Task: estimate the PBEsol result for Pt2TaZr3Ge4 [Cm, no. 8].
Answer: formation energy -0.8 eV per atom

Q: What does PBEsol+D3(BJ) give for a neutral Sb vacancy (site 3 of 3) in GaAl5As3Sb3 [Cm] (24-atom cell) (remark: doubtful)?
A: The net spin moment of the cell is 0.344 μB and the largest spin moment on one atom is 0.097 μB.

Q: What does B1WC give for ZnCd4Se2S3 [P1, no. 1] (remark: doubtful: it includes the strain energy of another functional's geometry)?
A: The energy of mixing from Cd4ZnS5 and Cd4ZnSe5 in the I-4 structure is 3.281 meV/atom.

Q: What does r2SCAN give for a neutral B interstitial in NaBH3 [P-1] (60-atom cell)?
A: The net spin moment of the cell is 1 μB and the largest spin moment on one atom is 0.074 μB.

Q: What does PBEsol give for a (11-20) film of MgCu2Se2 (about 8 Å thick (on the ordered crystal's own axes), with S for the outermost Se)?
A: The mean distance to the nearest neighbour is 2.338 Å, the height between the outermost atoms is 6.101 Å and the distance from a replaced site to the nearest atom of the rest of the film is 2.230 Å.

Task: estimate the HSE12s result for the (10-10) surface plane of TaHfN2 [P-3m1, no. 164] (10.3 Å thick layer) (remark: doubtful: it includes the strain energy of another functional's geometry).
Answer: surface energy -0.1 J/m²

Q: What does PBEsol give for the (1 0 0) surface plane of AuZr [P4/nmm, no. 129] (12.3 Å thick layer)?
A: The density of states within about 0.2 eV of the Fermi level is 0.723 states/eV per atom.

Q: What does r2SCAN give for Hf substituting for Cd in Cd2SnO4 [Pbam] (1 in 8)?
A: The lattice constant a is 5.579 Å, the lattice constant b is 10.02 Å, the lattice constant c is 3.242 Å, the mean distance from the doped site to its 6 nearest neighbours is 2.166 Å and the change in volume per atom is 2.051 %.

Task: estimate the PBEsol result for an Al_Ga center in Ga6Ti10N [P-31m, no. 162] (with 8.33% aluminum).
Answer: density of states within about 0.4 eV of the Fermi level 0.928 states/eV per atom

Task: estimate the r2SCAN result for Cu3TlSe2 [C2/m, no. 12].
Answer: formation energy -0.2 eV per atom

Task: estimate the PBEsol result for Cu4Ni2InSn [Imma].
Answer: volume 13 Å³ per atom

Task: estimate the r2SCAN result for a Ge_As center in Pt2BaAs2 [I4/mmm, no. 139] (1 of 10 replaced).
Answer: lattice constant a 4.705 Å, lattice constant c 9.860 Å, mean distance from the doped site to its 4 nearest neighbours 2.514 Å and change in volume per atom -0.091 %